Calculated properties

When MgLaPd4In2(11-20) [R-3m, no. 166] (thickness t = 11.3 Å) is calculated with HSEsol, the mean density of states in a window of roughly ±0.2 eV centred on EF is 0.399 states/eV per atom.

We ran WC on the (0001) surface of Rh4Ni [R-3m] (10.7 Å film) and found that its mean density of states in a window of roughly ±0.2 eV centred on EF is 1.739 states/eV per atom, its spin polarization P close to the Fermi level is -12.06 % and its largest local magnetic moment (spin contribution) is 0.531 μ_B.

When HfZr5In6(001) [Immm, no. 71] (thickness t = 19.8 Å) is calculated with r2SCAN+SOC, the mean density of states in a window of roughly ±0.2 eV centred on EF is 0.686 states/eV per atom.

We ran mBEEF on CaPtGe(001) [P2_1/c, no. 14] (thickness t = 3.5 Å) and found that its mean density of states in a window of roughly ±0.2 eV centred on EF is 0.365 states/eV per atom.

When a (0001) slab of gold (Au) [R-3m, no. 166] (thickness t = 21.4 Å) is calculated with rev-vdW-DF2, the mean density of states in a window of roughly ±0.2 eV centred on EF is 0.315 states/eV per atom.

We ran HSE06 on SrRuNiSi2 [I-4m2, no. 119] and found that its mean density of states in a window of roughly ±0.2 eV centred on EF is 0.234 states/eV per atom.

We ran r2SCAN on a (001) surface slab of Pd2Au4In3 (thickness t ≈ 8 Å (ordered-cell indices), Ga substitution at the outermost In sites) and found that its mean density of states in a window of roughly ±0.2 eV centred on EF is 0.323 states/eV per atom.

We ran r2SCAN on Zr2NbIn(110) [P4/mmm, no. 123] (thickness t = 5.0 Å) and found that its mean density of states in a window of roughly ±0.2 eV centred on EF is 1.188 states/eV per atom.

We ran BEEF-vdW on Co2PtNi8(001) [C2/m, no. 12] (thickness t = 16.1 Å) and found that its mean density of states in a window of roughly ±0.2 eV centred on EF is 1.220 states/eV per atom, its spin polarization P close to the Fermi level is -75.44 % and its largest local magnetic moment (spin contribution) is 1.963 μ_B.

When Ti2CuH2 [I4/mmm, no. 139] is calculated with r2SCAN, the mean density of states in a window of roughly ±0.2 eV centred on EF is 0.605 states/eV per atom.

We ran r2SCAN on the (010) surface of TiPt [Pnma] (8.9 Å film) and found that its mean density of states in a window of roughly ±0.2 eV centred on EF is 1.145 states/eV per atom.

When a nanosheet of Zr2TiTe6 [C2/m, no. 12] (2-layer stack) is calculated with LDA, the mean density of states in a window of roughly ±0.2 eV centred on EF is 0.356 states/eV per atom.

When Ag3CuIn(100) [Pnma, no. 62] (thickness t = 3.5 Å) is calculated with HSE06, the mean density of states in a window of roughly ±0.2 eV centred on EF is 0.294 states/eV per atom.

We ran MS1 on Ti4C [R-3m, no. 166] and found that its mean density of states in a window of roughly ±0.2 eV centred on EF is 0.990 states/eV per atom.

We ran LDA on a (11-20) slab of dizirconium carbide (Zr2C) [R-3m, no. 166] (thickness t = 8.3 Å) and found that its mean density of states in a window of roughly ±0.2 eV centred on EF is 0.882 states/eV per atom.

We ran BLYP on CrTi2ZrN4(11-20) [R3m, no. 160] (thickness t = 7.6 Å) and found that its mean density of states in a window of roughly ±0.2 eV centred on EF is 0.451 states/eV per atom, its spin polarization P close to the Fermi level is -3.59 % and its largest local magnetic moment (spin contribution) is 2.284 μ_B.

When Y2PdAuAl4 [Amm2] is calculated with r2SCAN+rVV10, the mean density of states in a window of roughly ±0.2 eV centred on EF is 0.237 states/eV per atom.

We ran HISS on a (11-20) surface slab of TiAuAl (roughly 11 Å in thickness, outermost Al sites occupied by In) and found that its mean density of states in a window of roughly ±0.2 eV centred on EF is 0.389 states/eV per atom.

When a (001) surface slab of ZrAgAl (thickness t ≈ 11 Å (ordered-cell indices), Au substitution at the outermost Ag sites) is calculated with GAM, the mean density of states in a window of roughly ±0.2 eV centred on EF is 0.606 states/eV per atom.

When Ti2NiAl(100) [I4/mmm, no. 139] (thickness t = 6.2 Å) is calculated with HSEsol, the mean density of states in a window of roughly ±0.2 eV centred on EF is 0.661 states/eV per atom.

When Mo2PtC(10-10) [P-3m1, no. 164] (thickness t = 7.5 Å) is calculated with r2SCAN+SOC, the mean density of states in a window of roughly ±0.2 eV centred on EF is 0.616 states/eV per atom.

When CrCoB(110) [Fmmm, no. 69] (thickness t = 3.5 Å) is calculated with PBEsol+SOC (remark: doubtful), the mean density of states in a window of roughly ±0.2 eV centred on EF is 1.002 states/eV per atom, the largest local magnetic moment (spin contribution) is 2.719 μ_B and the largest single-atom μ_orb (magnitude) is 0.060 μ_B.

We ran HSE06 on PtFeO2 [R-3m, no. 166] and found that its mean density of states in a window of roughly ±0.2 eV centred on EF is 0.098 states/eV per atom, its spin polarization P close to the Fermi level is -34.67 % and its largest local magnetic moment (spin contribution) is 4.126 μ_B.

We ran r2SCAN+rVV10 on Pd2NiAu(110) [P4/mmm, no. 123] (thickness t = 3.9 Å) (remark: doubtful: the run may have ended in a false, metastable or unconverged electronic or spin state) and found that its mean density of states in a window of roughly ±0.2 eV centred on EF is 0.987 states/eV per atom, its spin polarization P close to the Fermi level is -66.26 % and its largest local magnetic moment (spin contribution) is 1.180 μ_B.

When a (100) surface slab of PtPdZn4 (thickness t ≈ 8 Å (ordered-cell indices), Cd substitution at the outermost Zn sites) is calculated with v2-sregTM, the mean density of states in a window of roughly ±0.2 eV centred on EF is 0.345 states/eV per atom.

When a (001) surface slab of thorium(IV) carbide (ThC) (roughly 8 Å in thickness, outermost Th sites occupied by Zr) is calculated with HSE06, the mean density of states in a window of roughly ±0.2 eV centred on EF is 0.298 states/eV per atom.

When Ti5Ni7(10-10) [P-3m1, no. 164] (thickness t = 12.4 Å) is calculated with HSE06, the mean density of states in a window of roughly ±0.2 eV centred on EF is 0.673 states/eV per atom.

We ran vdW-DF2 on NdRu2Ge2(100) [I4/mmm, no. 139] (thickness t = 8.4 Å) and found that its mean density of states in a window of roughly ±0.2 eV centred on EF is 0.876 states/eV per atom.

When InSbTe4(010) [C2/m, no. 12] (thickness t = 8.6 Å) is calculated with r2SCAN, the mean density of states in a window of roughly ±0.2 eV centred on EF is 0.433 states/eV per atom.

When a nanosheet of TaBSe [R-3m, no. 166] (1 layer thick) is calculated with rev-vdW-DF2, the mean density of states in a window of roughly ±0.2 eV centred on EF is 0.202 states/eV per atom.

When a (11-20) surface slab of FePt2Au (roughly 8 Å in thickness, outermost Au sites occupied by Cu) is calculated with HSE06, the mean density of states in a window of roughly ±0.2 eV centred on EF is 0.263 states/eV per atom, the spin polarization P close to the Fermi level is -29.07 % and the largest local magnetic moment (spin contribution) is 3.448 μ_B.

We ran WC on Zr2MoAu(110) [P4/mmm, no. 123] (thickness t = 9.6 Å) and found that its mean density of states in a window of roughly ±0.2 eV centred on EF is 0.950 states/eV per atom.